First-principles data

[CCSD(T) with measured sublimation enthalpies] reaction 3 MoO2I2(g) + SiH(CH3)3(g) → Mo(s) + 2 MoOI3(g) + SiO(g) + 3 CO(g) + 5 H2(g): reaction enthalpy at 298 K = 6.11 eV
[ωB97M(2) with measured sublimation enthalpies] reaction Rh(CH2CHCH2)(CO)2(g) + 3 (CH3)2NNH2(g) → Rh(s) + 3 CH3NCH2(g) + 3 HCN(g) + 2 CO(g) + 11/2 H2(g) (remark: the same calculation in ωB97M-V missed its lab check): reaction enthalpy at 298 K = 4.34 eV
[ωB97M-V with measured sublimation enthalpies] reaction Ru(CH3)Cp(CO)2(g) + 14 O3(g) → Ru(s) + 8 CO2(g) + 4 H2(g) + 14 O2(g) (remark: this method missed its lab check): reaction enthalpy at 298 K = -56.74 eV
[ωB97M(2) with measured sublimation enthalpies] the reaction Ir(CH2CHCHCH2)Cp(g) + N2H4(g) → Ir(s) + 9/2 C2H2(g) + 3 H2(g) + N2(g) (remark: the same calculation in ωB97M-V missed its lab check): reaction enthalpy at 298 K = 7.98 eV
[ωB97M(2) with measured sublimation enthalpies and rev-vdW-DF2's formation energy of the solid] the reaction WOCl4(g) + 5 SiH2I2(g) → WSi2(s) + 2 SiCl2(g) + SiO(g) + 10 HI(g) (remark: the same calculation in ωB97M-V missed its lab check): reaction enthalpy at 298 K = 7.34 eV